DFT (r2SCAN) run on B20 cobalt monosilicide, (1 1 0) surface, spin-restricted finished: vacuum work function = 5.06 eV [measured: CoSi (P213): work function 4.87 eV (polycrystal)]
DFT (r2SCAN) run on tungsten molybdenum silicide W2MoSi3 in P4/nmm, (1 1 0) surface finished: vacuum work function = 4.52 eV
DFT (r2SCAN) run on Mo4CH2 in Pbam, (1 1 1) surface finished: vacuum work function = 4.36 eV
DFT (r2SCAN) run on cobalt nickel palladium arsenide Co2Ni2PdAs in Cmcm, (0 1 0) surface finished: vacuum work function = 4.37 eV
DFT (r2SCAN) run on intermetallic Mn2Ni4Al3 in I4/mmm, (0 0 1) surface finished: vacuum work function = 3.48 eV
DFT (r2SCAN) run on diruthenium phosphide (Ru2P) in Fm-3m, (1 1 0) surface finished: vacuum work function = 4.66 eV
DFT (r2SCAN) run on molybdenum cobalt silicide Mo6Co5Si7 in C2/m, (1 0 0) surface, spin-restricted finished: vacuum work function = 4.44 eV
DFT (r2SCAN) run on TiMnCo4Ge2 in I41/amd, (110) surface finished: vacuum work function = 4.47 eV
DFT (r2SCAN) run on A15 Nb3Si, (2 1 1) surface finished: vacuum work function = 3.78 eV
DFT (r2SCAN) run on intermetallic LaPd5 in P6/mmm, (20-21) surface finished: vacuum work function = 4.07 eV
DFT (r2SCAN) run on Hf2Ta2B2C3 in P-3m1, (01-13) surface finished: vacuum work function = 3.68 eV
DFT (r2SCAN) run on PtWO4 in Cmmm, (010) surface finished: vacuum work function = 6.35 eV